First-principles data

According to PBEsol on HSE06 geometries, the Y_{Si} defect in beta-silicon nitride (P63/m) (charge -2, spin 1/2, about Cs symmetry, nucleus: Si with 4 N at 1.62 to 1.76 Å, 3.07 Å from the atom with the most spin, mean of 2 alike) (remark: this charge is never the stable one) has a net spin on the atom (in its Voronoi cell) of 0.013 electrons.

At the DFT (r2SCAN) level, the 19 O atoms (those within 4 Å of the defect) at an O vacancy holding one H (charge -1; as H on metal; the missing O was bonded to 3 In and 1 Ga; nearest metals Ga at 1.5 Å, Zn at 1.9 Å, Ga at 2.2 Å, Zn at 3.2 Å and Ga at 3.3 Å) in amorphous InGaZnO4 (remark: not checked against measurements; a learned potential made the glass; metals trap two of the electrons, and in HSE06 such forms are almost never as stable as charge +1; without the cell's charged background, about 0.2 eV higher per unit of positive charge) shows a mean initial-state O 1s binding-energy shift (relative to the same atoms without the defect) of -0.10 eV.

According to r2SCAN+rVV10, a C atom (in C10H24MoN3; bonded to 3 H and C; 3.7 Å above the adsorbate-free surface's top heavy atom; one of 3 alike) of the adsorbed product of the step O-H* + Mo(NtBu)2(NMe2)2 → O-Mo(NtBu)2(NMe2)* + HNMe2 on hydroxyl-covered monoclinic HfO2(-111) with OH densities of 2.3 nm⁻² (terminal) and 2.3 nm⁻² (bridging) (adsorbed at a surface density of 0.76 × 10¹⁴ per cm²) (remark: the product may have lower forms) has a bond length C-H of 1.09 Å and a bond length C-C of 1.53 Å.

At the HSE06 on r2SCAN geometries level, GaN (gallium(III) nitride) (P63mc) (wurtzite phase, under pure shear stress on the (10-10) plane in the [0001] direction) (remark: past the first instability in r2SCAN; on a coarse k-mesh that may miss the band edges) shows a band gap (at r2SCAN's highest stress) of 1.31 eV.